DFT results

CoAgCu₄ [P4mm, tetragonal], neutral Ag-on-Co antisite defect, 54-atom cell, μ_i = μ_i(pure element) | PET-OMat-S (machine-learned potential) | E_f 0.11 eV
SrMg2I6 [C2/m], sheet, 1 layer | LDA | CBM depth below vacuum 2.88 eV
Ni₄GeSi [P4mm, tetragonal], neutral Si vacancy, 24-atom cell, μ_i = μ_i(pure element) | HSE06 (remark: doubtful: it includes the strain energy of another functional's geometry) | E_f 3.43 eV
CaRuSn [P4/nmm, tetragonal], (100) surface, thickness t = 11.3 Å | HISS (remark: doubtful: it includes the strain energy of another functional's geometry) | specific surface energy 1.31 J m⁻²